Crystal, Case, Method, Remark, Shortest Ta-O distance from the solute [Å], Shortest Ta-Mo distance from the solute [Å], Shortest Ta-Si distance from the solute [Å], Bader charge of the Ta solute [e], Voronoi volume of the Ta solute [Å³]
Ta at the Mo(110)/α-quartz SiO2(0001) coincidence interface with O-terminated SiO2, "energetically preferred site, 1.19 nm² of interface per solute atom, 17:6 surface cells matched at 4.7°, mismatch strain of -0.9% and -4.3% taken up by SiO2", r²SCAN, "an idealized interface, with no sites tried inside the SiO2; the partner has distorted", 2.20, 2.71, 2.90, 1.21, 14.5